DFT results

HISS gives a regular Si-Si bond near the interface of SiO2 on relaxed Si0.75Ge0.25(001) (0.5 Å into the Si0.75Ge0.25 from interface 1, at a site bonded to 1 Ge + 1 O + 2 Si) (remark: one site in one model; shallow levels aren't counted) a stable charge across the gap of Si0.75Ge0.25 of 0.00 e.